Computed values

r2SCAN+rVV10 gives the band of the Zn-C stretch of CH2 bonded to C and Zn (mixed with the Ga-O stretch of O bonded to Ga, In and Zn; one mode per cell) at the reacting site after the step O-H* + ZnEt2 → O-ZnEt* + C2H6 on a-InGaZnO4 (6.9 OH/nm²) (1.2 nm² cell) (remark: one small patch, and a learned potential made the glass; noisy force constants; the product may have lower forms) a Cartesian force constant of the bonded pair projected onto the bond axis of 11.8 eV/Å² and an assigned motion's contribution to the vibrational band of 48 %.

r²SCAN gives ruthenium at the coincidence-lattice interface between the (111) face of Rh and the (001) face of TiN (one solute atom per 1.00 nm², matched at 16:11 surface cells, rotated by 4.3°, TiN strained by 2.4% and -0.8%) (remark: this method missed its lab check; an idealized interface, with no sites tried inside the TiN; the host has moments that may be an artifact) a change in Griffith work of interfacial separation per solute atom (Rice-Wang, negative if embrittling), solute on the TiN fracture surface of 2.99 eV and a change in interfacial work of separation ΔW_sep per area, solute on the TiN side after fracture of 0.48 J m⁻².

optB88-vdW//rev-vdW-DF2 gives the formation of CHOH* and O* from HCOOH* on the Ir(211) slab with Cp preadsorbed at a surface density of 1.6 nm⁻² (1.82 nm² cell) (remark: not checked against measurements) a surface reaction energy ΔE, each adsorbate in its own cell of -0.62 eV.

PBE0-D3(BJ)//ωB97X-D3(BJ) predicts that the exit-channel complex of the protolysis ReF6(g) + H2O2(g) → Re(OOH)F5(g) + HF(g) (doublet) (remark: not checked against measurements; strong spin-orbit coupling is left out) has a ΔH(298 K) relative to separated reactants of -65.9 kJ mol⁻¹.

rev-vdW-DF2 gives a 2-atom Re cluster on bare AlN(10-10) (unreacted with the surface) (remark: the same calculation in r2SCAN+rVV10 missed its lab check) an energy of the heaped or upright form relative to the flat-lying form of 1.35 eV.

rev-vdW-DF2//r2SCAN+rVV10 predicts that trisilylamine adsorbed on GaN(0001), with NH2 on three in four of the top Ga atoms and NH3 on the rest (coverage 0.95 per nm², intact) (remark: not checked against measurements; the slab has an unscreened polarization field) has an adsorption energy, negative when adsorption is favourable of -0.44 eV.

r2SCAN+rVV10 predicts that As(Bi) in α-Bi2Se3 has an arsenic Bader net charge at a total defect charge of 0 of 0.61 e.

r2SCAN ΔSCF on r2SCAN+rVV10 geometries predicts that a C atom (in CH3; bonded to 3 H, and to Ge of the surface) of the adsorbed product of the step InMe3 → InMe2* + Me* on unpassivated germanium (100) in the p(2×2) tilted-dimer structure (coverage 0.78 per nm²) (remark: not checked against measurements; the product may have lower forms) has a C 1s core-level shift relative to C bonded to 3 H and In in gas-phase InMe3 of -0.74 eV, an initial-state part of the C 1s shift relative to C bonded to 3 H and In in gaseous InMe3 of 1.07 eV and a core-hole screening contribution to the carbon 1s shift relative to C bonded to 3 H and In in gaseous InMe3 of -1.81 eV.

r2SCAN+rVV10 on rev-vdW-DF2 geometries predicts that an ordered monolayer of the phosphonic acid C12H24F3O3P (R-PO(OH)2 → RPO3H* + ½ H2, R = 12,12,12-trifluorododecyl) on bare Rh(111) (3.22 molecules per nm², 1 per cell) (remark: this kind of calculation missed its lab check; such changes were mostly too negative) has a Φ_coated − Φ_uncoated of -0.76 eV.

RPBE ΔSCF on r2SCAN+rVV10 geometries gives a Sn atom (bonded to 4 O, and to Cu of the surface) of intact adsorbed Sn(OMe)4 on bare Cu(111) surface (coverage 1.14 per nm²) (remark: not checked against measurements; partly dissociated, with a bond stretched by over 18%) a core-level Sn 3d5/2 binding-energy shift (relative to Sn bonded to 4 O in gaseous Sn(OMe)4, after adding the adsorbate-free surface's work function) of -2.58 eV.

r2SCAN on HSE06 geometries predicts that O(i)-Ge(Ga) in beta-Ga2O3 (space group C2/m) (charge 0, spin 1/2, on the Ga site with 4 O at a mean 1.84 Å, about C1 symmetry, nucleus: Ge with 5 O at 1.79 to 1.88 Å, part of the defect, 1.88 Å from the atom with the most spin) (remark: this charge is never the stable one; the isotropic part lacks core polarization) has an a_iso(⁷³Ge) of 9.72 MHz and a uniaxial part (A∥ − A_iso)/2 of the Ge-73 hyperfine tensor of -0.30 MHz.

LAK on r2SCAN geometries gives an O atom (bonded to 4 Zn; 2.85 Å from the defect) at interstitial H (charge -1; as H on metal; nearest metals Zn at 1.6 Å, Zn at 1.9 Å, Zn at 2.7 Å, Ga at 2.9 Å and Zn at 3.3 Å) in amorphous In-Ga-Zn oxide (In:Ga:Zn = 1:3:6) (remark: such values missed their lab check; a learned potential made the glass; usually not the lowest form at this charge; includes a lasting rearrangement of the glass) an oxygen-17 quadrupolar coupling C_Q of 2.75 MHz.

r²SCAN predicts that V(Sc) in cubic O3Sc2 (space group Ia-3) (on the Sc site with 6 O neighbours at a mean 2.12 Å, net spin 0 μB at charge +1 and 1 μB at charge 0) (remark: the spin is unsure; may be a broken-symmetry spin state; this method missed its lab check) has an E(+/0) - E_VBM of 0.25 eV and an E_CBM - E(+/0) of 4.19 eV.

r2SCAN+rVV10 gives the ligand transfer F* + AlCl(CH3)2 → CH3* + AlFCl(CH3), which hands CH3 to a top Al atom (originally bonded to 5 F; already with 1 CH3 in place of as many F) on fivefold-coordinated site on the α-AlF3 (01-12) surface (1.92 nm² cell) (remark: the saddle covers only part of the step) an interatomic C-Al distance in the activated complex (bond made by the reaction) of 3.99 Å, an interatomic Al-F distance in the activated complex (bond made by the reaction) of 3.03 Å, an aluminum-carbon distance in the transition-state geometry, for the bond that breaks of 2.07 Å, a F-Al interatomic distance at the saddle point, shorter of two bonds the reaction breaks of 1.79 Å, a F-Al distance at the transition state, a bond that the reaction breaks, longer of two of 1.82 Å and a lower bound on the imaginary-mode wavenumber of the transition state of 80 cm^-1.

GGA-PBEsol predicts that Mo on Al's site in AlSb (space group F-43m) (charge +1, 2 unpaired electrons) has a Mo self-force constant along the softest principal axis of 12.0 eV/Å², a middle eigenvalue of the on-site force-constant matrix of Mo of 12.3 eV/Å² and an on-site IFC of Mo (stiffest axis) of 12.4 eV/Å².

r2SCAN-D4/SMD//B3LYP-D4 gives the splitting of the Si–Si linkage in Si(SiH3)2F-SiH3 (a molecular model of silicon) by the combined action of HF and H3O⁺ in water (3 further explicit waters, etchant at 1 mol/L, its parts already together, associative path) (remark: this method missed its lab check; the change with temperature is unreliable) a log10 of the pseudo-first-order Eyring rate constant per bond in s⁻¹ at 80 °C and 1 mol/L preassociated etchant of -8.3.